Computed values

Within LAK, fluorite-type AuGa2 is found to have a DOS near E_F (about ±0.2 eV) of 0.307 states/eV per atom and an average Fermi velocity of 11.40 10⁵ m/s.